Calculated properties

formula; symmetry; method; remark; energy of mixing from AlGa3P4 and AlB3P4 in the P-43m structure [meV/atom]
tetragonal AlGaB2P4; P-42m; PBEsol; doubtful: the cell and its end members may not have kept one structure; 65.62